Calculated properties

According to r2SCAN+rVV10, one CO molecule on free-standing monolayer h-BN with a triangular nine-atom hole (six B and three N) whose 9 rim atoms each carry one H (at the transition state for passing through) has a highest harmonic vibrational frequency of the guest (sheet fixed) of 2159 cm-1, a harmonic wavenumber ν̃ of the 2nd highest guest mode (rigid membrane) of 131 cm-1 and a 3rd largest harmonic wavenumber from the guest-only partial Hessian (sheet fixed) of 106 cm-1. At the r2SCAN+rVV10 level, one CO molecule on free-standing graphene with a single-ring six-atom vacancy cluster edged by 6 C-H groups (one H per rim carbon) (activated complex for permeation) shows a highest harmonic vibrational frequency of the guest (sheet fixed) of 2105 cm-1, a harmonic wavenumber ν̃ of the 2nd highest guest mode (rigid membrane) of 283 cm-1, a 3rd largest harmonic wavenumber from the guest-only partial Hessian (sheet fixed) of 252 cm-1, a harmonic vibrational wavenumber ν̃ of the guest, 4th highest mode, host atoms frozen of 181 cm-1, a harmonic vibrational wavenumber ν̃ of the guest, 5th highest mode, host atoms frozen of 175 cm-1 and an imaginary frequency along the reaction coordinate with the sheet fixed of 124 cm-1.